{"compound": "TiNiPt2", "space_group": "P4/mmm", "method": "DFT (r2SCAN)", "N(EF) including spin-orbit coupling [per eV per atom]": 0.14, "SOC-corrected cohesive energy [eV/atom]": 5.69}
{"compound": "Y2Sc2BiP", "space_group": "I4mm", "method": "DFT (r2SCAN)", "N(EF) including spin-orbit coupling [per eV per atom]": 0.58}
{"compound": "Ag5Au2Zn4", "space_group": "C2/m", "method": "DFT (r2SCAN)", "N(EF) including spin-orbit coupling [per eV per atom]": 0.24}
{"compound": "BaLaTe2", "space_group": "R-3m", "method": "r²SCAN+rVV10", "N(EF) including spin-orbit coupling [per eV per atom]": 0.51}
{"compound": "Hf2TiP2", "space_group": "P4/mbm", "method": "DFT (r2SCAN)", "N(EF) including spin-orbit coupling [per eV per atom]": 0.33, "SOC-corrected cohesive energy [eV/atom]": 5.90}
{"compound": "Zr4Ta3", "space_group": "I4/mmm", "method": "DFT (r2SCAN)", "N(EF) including spin-orbit coupling [per eV per atom]": 1.42, "SOC-corrected cohesive energy [eV/atom]": 6.28}
{"compound": "La2CoIr3Si4", "space_group": "P-4m2", "method": "DFT (r2SCAN)", "N(EF) including spin-orbit coupling [per eV per atom]": 0.38, "SOC-corrected cohesive energy [eV/atom]": 6.01}
{"compound": "CrRh3Ir2", "space_group": "P21/m", "method": "DFT (r2SCAN)", "N(EF) including spin-orbit coupling [per eV per atom]": 0.95, "SOC-corrected cohesive energy [eV/atom]": 5.45}
{"compound": "V2WCr6", "space_group": "R-3", "method": "DFT (r2SCAN)", "N(EF) including spin-orbit coupling [per eV per atom]": 0.75, "SOC-corrected cohesive energy [eV/atom]": 4.11}
{"compound": "TiTaNbPd", "space_group": "F-43m", "method": "DFT (r2SCAN)", "N(EF) including spin-orbit coupling [per eV per atom]": 0.47}
{"compound": "Pt8Zn2Ga", "space_group": "C2/m", "method": "DFT (r2SCAN)", "N(EF) including spin-orbit coupling [per eV per atom]": 0.69}
{"compound": "AgSbTe", "space_group": "C2/m", "method": "r²SCAN+rVV10", "N(EF) including spin-orbit coupling [per eV per atom]": 0.34}
{"compound": "RuRh3Pt12", "space_group": "P4/mmm", "method": "DFT (r2SCAN)", "N(EF) including spin-orbit coupling [per eV per atom]": 1.53, "SOC-corrected cohesive energy [eV/atom]": 5.23}
{"compound": "Sc3IrCu2Al3", "space_group": "P-62m", "method": "DFT (r2SCAN)", "N(EF) including spin-orbit coupling [per eV per atom]": 0.75, "SOC-corrected cohesive energy [eV/atom]": 4.75}
{"compound": "Mg4Ir2AlSi", "space_group": "P-6m2", "method": "DFT (r2SCAN)", "N(EF) including spin-orbit coupling [per eV per atom]": 0.37, "SOC-corrected cohesive energy [eV/atom]": 4.06}
{"compound": "LaAuIn", "space_group": "Pnma", "method": "DFT (r2SCAN)", "N(EF) including spin-orbit coupling [per eV per atom]": 0.76}
{"compound": "K2U2NpS6", "space_group": "C2/m", "method": "r²SCAN+rVV10", "N(EF) including spin-orbit coupling [per eV per atom]": 0.22}
{"compound": "Mg6In5Sb", "space_group": "P2/m", "method": "DFT (r2SCAN)", "N(EF) including spin-orbit coupling [per eV per atom]": 0.38}
{"compound": "Y6Si2BiSe3", "space_group": "C2/m", "method": "r²SCAN+rVV10", "N(EF) including spin-orbit coupling [per eV per atom]": 0.19}
{"compound": "Mo2SbSe2", "space_group": "P21/m", "method": "DFT (r2SCAN)", "N(EF) including spin-orbit coupling [per eV per atom]": 0.42}
{"compound": "BaMg2Tl2", "space_group": "I4/mmm", "method": "DFT (r2SCAN)", "N(EF) including spin-orbit coupling [per eV per atom]": 0.49}
{"compound": "LaPdCuSn2", "space_group": "P21/m", "method": "DFT (r2SCAN)", "N(EF) including spin-orbit coupling [per eV per atom]": 0.43}
{"compound": "Ca6SiBi2", "space_group": "P-62m", "method": "r²SCAN+rVV10", "N(EF) including spin-orbit coupling [per eV per atom]": 0.56}
{"compound": "Ni3Pt2", "space_group": "Fdd2", "method": "DFT (r2SCAN)", "N(EF) including spin-orbit coupling [per eV per atom]": 1.19, "SOC-corrected cohesive energy [eV/atom]": 4.81}